{"formula": "Sc6Cu2O", "sg": "P2_1/c", "case": "(10-4) facet", "xc": "r2SCAN", "work function [eV]": 3.71}
{"formula": "Fe14CoGe", "sg": "Cmmm", "xc": "r2SCAN", "density [g/cm³]": 8.04, "energy above competing phases [meV/atom]": 14, "cohesive energy [eV/atom]": 4.67, "states at Fermi level [per eV per atom]": 0.49}
{"formula": "AgCdGaTe3", "sg": "C2221", "xc": "HSE06", "computed least direct gap [eV]": 1.22, "computed band gap with spin-orbit coupling [eV]": 0.97}
{"formula": "Pd6Hg2B", "sg": "Fm-3m", "xc": "r2SCAN", "density [g/cm³]": 12.70, "energy above competing phases [meV/atom]": -62, "cohesive energy [eV/atom]": 3.82, "states at Fermi level [per eV per atom]": 0.27}